Calculations on amorphous N55Si45 at 2.413 g/cm³ with r2SCAN+rVV10 (remark: a learned potential made the glass) yield a modulus of elasticity of 174 GPa, a bond length (mean) of 1.782 Å, an energy of formation of -0.921 eV/atom and a hydrostatic pressure P of -6.1 GPa.
Calculations on B-H-Si-O glass (15 at.% H, 14 at.% Si and 7 at.% O, balance B, 2.290 g/cm3) with r2SCAN+rVV10 (remark: a learned potential made the glass) yield a modulus of elasticity of 200 GPa, a mean coordination number ⟨r⟩ of 5.21, a bond length (mean) of 1.834 Å, an energy of formation of -0.0257 eV/atom and a hydrostatic pressure P of 1.5 GPa.
With r2SCAN+rVV10, we obtain for SiN0.493 glass (2.512 g/cm3) (remark: a learned potential made the glass) a modulus of elasticity of 156 GPa, a mean coordination number ⟨r⟩ of 3.62, a bond length (mean) of 2.042 Å, an energy of formation of -0.431 eV/atom and a hydrostatic pressure P of -3.3 GPa.
With r2SCAN+rVV10, we obtain for Si0.784N0.216:H glass (49 at.% H, 1.801 g/cm3) (remark: a learned potential made the glass) a modulus of elasticity of 42.7 GPa, a bond length (mean) of 2.083 Å, an energy of formation of -0.113 eV/atom and a hydrostatic pressure P of 2.2 GPa.
Calculations on amorphous Si73H27 at 2.134 g/cm³ with r2SCAN+rVV10 (remark: a learned potential made the glass) yield a modulus of elasticity of 83.8 GPa, a mean coordination number ⟨r⟩ of 3.99, a bond length (mean) of 2.336 Å, an energy of formation of 0.217 eV/atom and a hydrostatic pressure P of 2.7 GPa.
Calculations on Si0.441N0.559:H glass (32 at.% H, 2.204 g/cm3) with r2SCAN+rVV10 (remark: a learned potential made the glass) yield a modulus of elasticity of 98.5 GPa, a bond length (mean) of 1.742 Å, an energy of formation of -0.730 eV/atom and a hydrostatic pressure P of 0.084 GPa.
Calculations on Si-C-H-O glass (22 at.% C, 12 at.% H and 8 at.% O, balance Si, 2.474 g/cm3) with r2SCAN+rVV10 (remark: a learned potential made the glass) yield a modulus of elasticity of 152 GPa, a bond length (mean) of 2.050 Å, an energy of formation of -0.162 eV/atom and a hydrostatic pressure P of -1.1 GPa.
Calculations on Si0.369B0.405N0.226:H glass (16 at.% H, 2.204 g/cm3) with r2SCAN+rVV10 (remark: a learned potential made the glass) yield a modulus of elasticity of 133 GPa, a mean coordination number ⟨r⟩ of 4.12, a bond length (mean) of 1.882 Å, an energy of formation of -0.205 eV/atom and a hydrostatic pressure P of 0.55 GPa.
With r2SCAN+rVV10, we obtain for B0.708N0.292:H glass (28 at.% H, 2.017 g/cm3) (remark: a learned potential made the glass) a modulus of elasticity of 172 GPa, a mean coordination number ⟨r⟩ of 4.42, a bond length (mean) of 1.644 Å, an energy of formation of -0.378 eV/atom and a hydrostatic pressure P of 4.9 GPa.
With r2SCAN+rVV10, we obtain for amorphous B49Si18H17C16 at 2.239 g/cm³ (remark: a learned potential made the glass) a modulus of elasticity of 194 GPa, a mean coordination number ⟨r⟩ of 4.86, a bond length (mean) of 1.839 Å, an energy of formation of 0.200 eV/atom and a hydrostatic pressure P of 0.069 GPa.
Calculations on Si0.878N0.122:H glass (10 at.% H, 2.283 g/cm3) with r2SCAN+rVV10 (remark: a learned potential made the glass) yield a modulus of elasticity of 111 GPa, a bond length (mean) of 2.245 Å, an energy of formation of 0.0497 eV/atom and a hydrostatic pressure P of -0.076 GPa.
Calculations on SiC0.816N0.224 glass (2.613 g/cm3) with r2SCAN+rVV10 (remark: a learned potential made the glass) yield a modulus of elasticity of 240 GPa, a bond length (mean) of 1.914 Å, an energy of formation of 0.00834 eV/atom and a hydrostatic pressure P of -13 GPa.
With r2SCAN+rVV10, we obtain for SiC2.909N0.636 glass (2.626 g/cm3) (remark: a learned potential made the glass) a modulus of elasticity of 271 GPa, a mean coordination number ⟨r⟩ of 3.39, a bond length (mean) of 1.651 Å, an energy of formation of 0.179 eV/atom and a hydrostatic pressure P of -0.52 GPa.
Calculations on Si:H glass (26 at.% H, 2.272 g/cm3) with r2SCAN+rVV10 (remark: a learned potential made the glass) yield a modulus of elasticity of 96.9 GPa, a mean coordination number ⟨r⟩ of 4.02, a bond length (mean) of 2.321 Å, an energy of formation of 0.233 eV/atom and a hydrostatic pressure P of 5.2 GPa.
With r2SCAN+rVV10, we obtain for C:H glass (19 at.% H, 2.206 g/cm3) (remark: a learned potential made the glass) a modulus of elasticity of 224 GPa, a mean coordination number ⟨r⟩ of 3.17, a bond length (mean) of 1.432 Å, an energy of formation of 0.390 eV/atom and a hydrostatic pressure P of 7.5 GPa.
With r2SCAN+rVV10, we obtain for B0.529C0.114N0.357:H glass (30 at.% H, 2.038 g/cm3) (remark: a learned potential made the glass) a modulus of elasticity of 166 GPa, a mean coordination number ⟨r⟩ of 3.55, a bond length (mean) of 1.524 Å, an energy of formation of -0.470 eV/atom and a hydrostatic pressure P of 4.7 GPa.
Calculations on Si:H glass (30 at.% H, 1.919 g/cm3) with r2SCAN+rVV10 (remark: a learned potential made the glass) yield a modulus of elasticity of 63.7 GPa, a mean coordination number ⟨r⟩ of 3.98, a bond length (mean) of 2.356 Å, an energy of formation of 0.214 eV/atom and a hydrostatic pressure P of 0.088 GPa.
With r2SCAN+rVV10, we obtain for amorphous Si73C20H7 at 2.381 g/cm³ (remark: a learned potential made the glass) a modulus of elasticity of 138 GPa, a bond length (mean) of 2.173 Å, an energy of formation of 0.245 eV/atom and a hydrostatic pressure P of -2.6 GPa.
With r2SCAN+rVV10, we obtain for amorphous Si75H20N5 at 2.348 g/cm³ (remark: a learned potential made the glass) a modulus of elasticity of 106 GPa, a mean coordination number ⟨r⟩ of 3.95, a bond length (mean) of 2.270 Å, an energy of formation of 0.149 eV/atom and a hydrostatic pressure P of 4.6 GPa.
With r2SCAN+rVV10, we obtain for amorphous Si53C33H14 at 2.418 g/cm³ (remark: a learned potential made the glass) a modulus of elasticity of 158 GPa, a bond length (mean) of 2.017 Å, an energy of formation of 0.194 eV/atom and a hydrostatic pressure P of -2.0 GPa.
Calculations on SiC0.053 glass (2.326 g/cm3) with r2SCAN+rVV10 (remark: a learned potential made the glass) yield a modulus of elasticity of 122 GPa, a mean coordination number ⟨r⟩ of 3.96, a bond length (mean) of 2.320 Å, an energy of formation of 0.282 eV/atom and a hydrostatic pressure P of -0.53 GPa.
With r2SCAN+rVV10, we obtain for S-Ge-Se glass (34 at.% Ge and 25 at.% Se, balance S) (remark: a learned potential made the glass) a modulus of elasticity of 15.7 GPa, a mean coordination number ⟨r⟩ of 2.66 and an energy of formation of -0.253 eV/atom.
Calculations on amorphous N46Si45C9 at 2.861 g/cm³ with r2SCAN+rVV10 (remark: a learned potential made the glass) yield a modulus of elasticity of 264 GPa, a bond length (mean) of 1.808 Å, an energy of formation of -0.813 eV/atom and a hydrostatic pressure P of -8.5 GPa.
With r2SCAN+rVV10, we obtain for Si0.873N0.127:H glass (37 at.% H, 2.264 g/cm3) (remark: a learned potential made the glass) a modulus of elasticity of 94.9 GPa, a mean coordination number ⟨r⟩ of 3.88, a bond length (mean) of 2.182 Å, an energy of formation of 0.0443 eV/atom and a hydrostatic pressure P of 7.1 GPa.
With r2SCAN+rVV10, we obtain for Si0.417B0.583:H glass (16 at.% H, 2.037 g/cm3) (remark: a learned potential made the glass) a modulus of elasticity of 116 GPa, a mean coordination number ⟨r⟩ of 5.12, a bond length (mean) of 1.975 Å, an energy of formation of 0.172 eV/atom and a hydrostatic pressure P of -0.56 GPa.
Calculations on amorphous Si77H12N11 at 2.346 g/cm³ with r2SCAN+rVV10 (remark: a learned potential made the glass) yield a modulus of elasticity of 114 GPa, a bond length (mean) of 2.234 Å, an energy of formation of 0.0334 eV/atom and a hydrostatic pressure P of 1.0 GPa.
Calculations on amorphous Si59C21H20 at 2.322 g/cm³ with r2SCAN+rVV10 (remark: a learned potential made the glass) yield a modulus of elasticity of 126 GPa, a bond length (mean) of 2.115 Å, an energy of formation of 0.194 eV/atom and a hydrostatic pressure P of -0.11 GPa.
Calculations on amorphous H40Si37B18C5 at 1.777 g/cm³ with r2SCAN+rVV10 (remark: a learned potential made the glass) yield a modulus of elasticity of 60.0 GPa, a mean coordination number ⟨r⟩ of 4.51, a bond length (mean) of 2.133 Å, an energy of formation of 0.101 eV/atom and a hydrostatic pressure P of 0.56 GPa.
With r2SCAN+rVV10, we obtain for SiN0.176 glass (2.255 g/cm3) (remark: a learned potential made the glass) a modulus of elasticity of 119 GPa, a mean coordination number ⟨r⟩ of 3.80, a bond length (mean) of 2.247 Å, an energy of formation of 0.0113 eV/atom and a hydrostatic pressure P of -4.2 GPa.
With r2SCAN+rVV10, we obtain for Si0.423B0.333N0.244:H glass (22 at.% H, 1.911 g/cm3) (remark: a learned potential made the glass) a modulus of elasticity of 84.9 GPa, a mean coordination number ⟨r⟩ of 3.83, a bond length (mean) of 1.916 Å, an energy of formation of -0.246 eV/atom and a hydrostatic pressure P of -1.3 GPa.
With r2SCAN+rVV10, we obtain for amorphous C80H20 at 2.097 g/cm³ (remark: a learned potential made the glass) a modulus of elasticity of 208 GPa, a mean coordination number ⟨r⟩ of 3.16, a bond length (mean) of 1.442 Å, an energy of formation of 0.404 eV/atom and a hydrostatic pressure P of 3.5 GPa.
With r2SCAN+rVV10, we obtain for amorphous Si52H26C22 at 1.970 g/cm³ (remark: a learned potential made the glass) a modulus of elasticity of 84.1 GPa, a bond length (mean) of 2.107 Å, an energy of formation of 0.176 eV/atom and a hydrostatic pressure P of -1.9 GPa.